Calculated properties

tin sesquioxide (space group R-3, No. 148) by HSE → computed band gap 3.21 eV
Cu2WTe4 (space group I-42m, No. 121) by r²SCAN → volume 29.3 Å³ per atom
W4(N2)(N3H)(N3)22 (space group P1, No. 1) by HSE06+D3 → energy of formation 0.65 eV per atom
Zn4GeSiO8 (space group F-43m, No. 216) by HSE → computed least direct gap 3.95 eV
Ca2AgTaO6(12-1) slab (space group P21/m, No. 11) by r²SCAN → ionization potential 6.97 eV
Y7Pd2Au (space group Cmc21, No. 36) by BEEF-vdW → volume 27.7 Å³ per atom
Li2SiTe2Se (space group Cmc21, No. 36) by r²SCAN → net moment 0.00 μB per atom
Mn2NiSn (space group F-43m), (110) surface by RPBE → adsorption energy of C by RPBE 2.09 eV, adsorption energy of O by RPBE -0.41 eV, adsorption energy of C less that of O by RPBE 2.51 eV
InV2O5 (space group Cmcm) by r²SCAN → volume 12.1 Å³ per atom
neodymium tantalate (space group P21, No. 4) by r²SCAN → energy of formation -3.47 eV per atom
TiNi14Si (space group Amm2, No. 38) by r²SCAN → energy of formation -0.12 eV per atom
TaMnGa2Al4 (space group P4/mmm, No. 123) by r²SCAN → volume 14.9 Å³ per atom